compound & symmetry & case & method & remark & result & experimental value \\
\hline
tetragonal Cr1 N5 Nb2 Ta2(110) surface & I4mm & d_slab = 8.6 Å & BEEF-vdW & not the ground state & computed band gap 0.00 eV & - \\
Hf2IrAl3 & P63/mmc & - & hybrid DFT (HSE06) & - & density of states within about 0.4 eV of the Fermi level 0.604 states/eV per atom & - \\
tetragonal Al1 Pd3(101) surface & I4/mcm & d_slab = 8.9 Å & r2SCAN+SOC & - & work function 4.79 eV & - \\
hexagonal Se4 Ti3 & P6₃/m & Re atom occupying a Ti lattice site, 1 in every 12 substituted & rev-vdW-DF2 & doubtful: it includes the strain energy of another functional's geometry & substitution energy 3.13 eV & - \\
tetragonal Ba1 Ir1 Rh1 Sn2 & I4̄m2 & - & rMS-RPBEl & doubtful: it includes the strain energy of another functional's geometry & formation energy -0.50 eV/atom & - \\
PdNi5Se8 & I-4m2 & neutral Ni vacancy (4-fold site), 28-atom cell & DFT (PBEsol) & - & density of states within about 0.4 eV of the Fermi level 0.563 states/eV per atom & - \\
tetragonal Ag1 Al2 Co1 & I4̄m2 & Cu atom occupying a Co lattice site, 1 in every 9 substituted & hybrid DFT (HSE06) & - & density of states within about 0.4 eV of the Fermi level 0.223 states/eV per atom & - \\
tetragonal Lu2 Mo1 O6(101) surface & I4̄2m & d_slab = 11.6 Å & WC & doubtful: it includes the strain energy of another functional's geometry & surface energy 0.92 J/m2 & - \\
In2Ga3As4Sb & F222 & Zn substituting for In, 1 in 6 & hybrid DFT (HSE06) & - & computed gap between filled and empty levels 0.000 eV & - \\
NaClF2 & R-3m & (10-10) surface, 5.4 Å film & hybrid DFT (HSE06) & - & computed band gap 3.85 eV & - \\
tetragonal Fe1 P1 Ta4 & P4/mcc & neutral antisite Fe on the Ta sublattice, vs. pure elements, 24 atoms/cell & DFT (PBEsol) & - & formation energy 0.96 eV & - \\
MoN & Cmcm & - & DFT (r2SCAN) & - & lattice constant a 2.848 Å; lattice constant b 4.927 Å; lattice constant c 11.39 Å; density 9.140 g/cm³; mean distance to the nearest neighbour 2.155 Å; mean distance from Mo to its 6 nearest neighbours 2.175 Å & MoN (hexagonal): density 9.18 g/cm³ (theoretical (full) density) \\
InRhF6 & C2/m & sheet, 3 layers & SCAN & - & electron affinity 5.46 eV & - \\
monoclinic Mg3 Ni4 P4 & C2/m & neutral Mg vacancy (6-fold site), vs. pure elements, 33 atoms/cell & SOGGA & doubtful: it includes the strain energy of another functional's geometry & formation energy 1.57 eV & - \\
Cs2CaClI3 & Immm & (010) surface, 6.0 Å film & vdW-DF-C09 & - & electron affinity 1.02 eV & - \\
orthorhombic Cu1 S3 Sc1 Sn1 & Cmc2₁ & neutral Sn vacancy, vs. pure elements, 36 atoms/cell & DFT (LDA) & doubtful: it includes the strain energy of another functional's geometry & formation energy 1.44 eV & - \\
tetragonal Cu1 Pt1 Zr4 & I422 & - & PET-MAD-S 1.6 (machine-learned potential) & - & volume 19.8 Å³/atom & - \\
tetragonal Ca1 Co1 Ir1 Si2(100) surface & I4̄m2 & d_slab = 4.0 Å & optB88-vdW & - & net magnetic moment 0.08 μB/atom & - \\
monoclinic Ag2 Mg1 Mn1 O4 & P2/m & - & WC & - & largest spin moment on one atom 2.767 μB & - \\
trigonal Nb1 W2 & P3̄m1 & neutral antisite W on the Nb sublattice, simulation box of 36 atoms & hybrid DFT (HSE06) & - & density of states within about 0.4 eV of the Fermi level 0.386 states/eV per atom & - \\
orthorhombic Al1 La1 O6 Ru2 & Pmn2₁ & Hf atom occupying a La lattice site, 1 in every 4 substituted & hybrid DFT (HSE06) & - & substitution energy -1.18 eV & - \\
rhombohedral K1 P3 Zn4(112̄0) surface & R3̄m & d_slab = 10.0 Å & MACE-MPA-0+D3(BJ) (machine-learned potential) & - & surface energy 0.76 J/m2 & - \\
WO2 & Fm-3m & Sc substituting for W, 1 in 8 & DFT (LDA) & doubtful: it includes the strain energy of another functional's geometry & substitution energy -6.57 eV & - \\
rhombohedral zirconium(IV) sulfide & R3̄m & atomically thin sheet, thickness of 5 layers & HISS & - & mean electron effective mass 0.49 m_e & - \\